Computed values

crystal & symmetry & case & theory & remark & result \\
\hline
Mn$_{2}$PtIn & #216 & - & MACE-MPA-0 (machine-learned potential) & without LO-TO splitting & highest phonon wavenumber at q = 0 (without LO–TO splitting) 173 cm-1 \\
Rb$_{2}$LaInO$_{4}$ & #10 & in the Rb$_{2}$LaYO$_{4}$ lattice & DFT-PBEsol & - & hole effective mass (harmonic mean over directions) 1.526 mₑ; Voigt–Reuss–Hill shear modulus 33.33 GPa; VRH Young's modulus 85.74 GPa; Poisson's ratio ν$_{H}$ in the Hill approximation 0.286; polycrystalline P-wave velocity 4.444 km s⁻¹ \\
Zr$_{2}$Fe$_{3}$Ni & #166 & - & PBEsol+DMFT & not the ground state & max. long-lived d moment (PM state) 0.967 μB; largest unscreened (instantaneous) d-shell local moment 2.053 μB; quasiparticle mass renormalization 2.252 \\
NaC$_{12}$ & - & free-standing 2D crystal & DFT-r2SCAN & doubtful & WF 3.21 eV \\